First-principles data

clean W(110) surface versus an a-SiO2 surface with 4.1 OH groups per nm², initial uptake of (cyclopentadienyl)tris(dimethylamido)hafnium after the inhibitor iodoethane (100 Pa; a layer with a one-molecule gap in each cell wherever it stays), 10 Pa precursor partial pressure / transition-state theory on optB88-vdW//r²SCAN+rVV10 (no better than guessing on published processes) (remark: r2SCAN+rVV10 missed its lab check on sticking probabilities; first steps on ideal surfaces, not a film's selectivity; one patch of a glass that a learned potential made; the slab has a lower form; this approach missed its lab check on selectivity; uptake on W(110) is rough) / log10 of the uptake rate ratio of W(110) to SiO2 at 150 °C: -4.7 / log10 of the uptake rate ratio of W(110) to SiO2 at 250 °C: -5.9 / log10 of the uptake rate ratio of W(110) to SiO2 at 350 °C: -6.7